First-principles data

Within r2SCAN+rVV10, the etch step Br2(g) → Br (near the surface, with no covalent bond to it) + Br (on its neighbour Si), with none of the surface's bonds parted, where Br isn't free, but shares its unpaired electron with Br, 2.9 Å away (the first reaction of Br2 near the Si-Si back bond of (*Si)2(*SiBr)SiBr) on Si(100)-(2×1), with one Br on each dimer atom (1.18 nm² cell) (remark: this method missed its lab check on barriers; a higher saddle may lie on the way; a lower path may exist; a spin crossing wasn't calculated; a structure isn't fully relaxed; another bond may react more easily; the saddle may be that of another motion) is found to have an E(TS) − E(adsorbed state) of 1.50 eV, a transition-state energy vs. reactants at infinite separation of 1.25 eV, an E_b,rev of 0.04 eV and an overall barrier height, max(E_j − E_i) for state j after state i of 1.50 eV. Within ωB97M-V//r2SCAN+rVV10 with a CCSD(T) cluster correction, the etch step (*O)3SiF + HF(g) + H2O(g) → (*O)2SiF2 + *OH + H2O(g) (HF breaking the Si-O back bond, with H2O as the proton's relay) on amorphous SiO2 surface with an OH density of 4.1 nm⁻² (site with one Si atom initially bonded to one F (1.59 Å) and three O (1.60, 1.62, 1.63 Å), 1.45 nm² surface cell) (remark: r2SCAN+rVV10 missed its lab check on barriers; a higher saddle may lie on the way; one patch of a glass that a learned potential made; one site of one small amorphous model; the reference surface relaxed to a lower form; the surface is metastable, as it has a lower form) is found to have an E(TS) − E(adsorbed state) of 0.84 eV, a transition-state energy vs. reactants at infinite separation of -0.34 eV and a reverse activation barrier relative to the adsorbed products of 1.26 eV. The reaction PH2* → PH* + H* (decomposition of an adsorbed fragment; the group's H moves to a surface Si atom that is two bonds from its site, and its P atom bonds to a surface Ge atom that is two bonds from its site) at the two atoms of one dimer (Si-PH2 and Si-H) on otherwise clean Si(001)-2×1, with one Ge atom in the nearest like top site that isn't bonded to the site (2.36 nm² cell) was studied in r2SCAN+rVV10 (remark: this method missed its lab check on barriers; a bare dimer is flat rather than buckled in some state; a spin crossing wasn't calculated), where its forward activation energy equals 0.86 eV.